When Mg5Zr3 in Cmmm is calculated with r²SCAN, the volume per atom is 22.5 A^3/atom.
When Cl₈O₃P₂Sn in P1̄, triclinic is calculated with r²SCAN+rVV10, the Vzz at the Sn nucleus is 6.63 ×10²¹ V/m² and the η of the EFG at Sn is 0.38.
We ran r²SCAN+rVV10 on C₁₉H₉F₆O₃P in R3̄c, rhombohedral and found that its formation enthalpy is -0.64 eV/atom.
When Al₄LaRh in Pmma, orthorhombic is calculated with r²SCAN, the C44 is 67.6 GPa, the C55 is 41.8 GPa and the C66 is 82.9 GPa.